DFT results

Within r²SCAN, a Heusler Pd2HfGa(331) slab is found to have a surface energy of 1.65 J m⁻². Within r²SCAN, the (312) surface of Fe4Co in I4/m is found to have a surface energy of 2.78 J m⁻². Within r²SCAN, a (11-21)-oriented surface of Zr-Co-Ga compound ZrCoGa in #189 is found to have a surface energy of 1.90 J m⁻². a Sb2AsTe(01-12) slab in #166 was studied in r2SCAN+rVV10, where its surface energy equals 0.30 J m⁻². Within r2SCAN+rVV10, a Rb3GeTe3(100) slab in #15 is found to have a surface energy of 0.31 J m⁻². Within r²SCAN, the (102) surface of CdBeGe2N4 in I-4 is found to have a surface energy of 1.72 J m⁻². A (001)-oriented surface of Ga-Pb compound Ga5Pb in #65 was studied in r²SCAN, where its surface energy equals 0.07 J m⁻². The (110) surface of ScTaOs2 in Fm-3m was studied in r²SCAN, where its surface energy equals 2.88 J m⁻².